monoclinic ordered IrGe0.5Si0.5(100) surface in No. 14 by r²SCAN => specific surface energy 1.42 J/m²
tetragonal In7Li3P8 in No. 119 by r²SCAN+rVV10 => shallow-donor binding energy in the hydrogenic effective-mass approximation 7.5 meV, donor Bohr radius 71.3 Å, effective static dielectric constant seen by a point charge 13.6
tetragonal As3Rb2Rh4Si in No. 99 by r²SCAN => volume per atom 22.7 Å3/atom
rhombohedral AgSe32Te6W19 in No. 146 by r²SCAN+rVV10 => bulk modulus B0 31 GPa
Bi7Cu8Au(P2Se6)8 in C2 by HSE06+D3 => density 5.76 g/cm3
monoclinic Ca2As2O7 (dicalcium diarsenate) in No. 11 by r²SCAN => magnetic moment per atom 0.00 Bohr magnetons per atom
Ag2Ga2SeS3 in C2 by r²SCAN => density 4.94 g/cm3, E_compound − E_competing phases 3 meV atom⁻¹, E_coh 3.45 eV/atom
orthorhombic BeAl2O4 (beryllium aluminium oxide) in No. 51 by r²SCAN => formation energy from the elements -3.15 eV/atom [measured: BeAl2O4 (orthorhombic, Pnma): formation enthalpy = -2301.2 kJ/mol (298 K)]